Computed values

Rh replacing Ta at a ⟨100⟩ dislocation of edge character in elemental tantalum in Im-3m (slip vector ⟨100⟩ on (011), line sense along ⟨011⟩, one defect per 9.3 Å of dislocation length) was studied in PBEsol, where its nearest-neighbor distance of Rh in the bulk equals 2.81 angstrom and its net charge on the rhodium atom from Löwdin population analysis, in the bulk equals 0.25 e.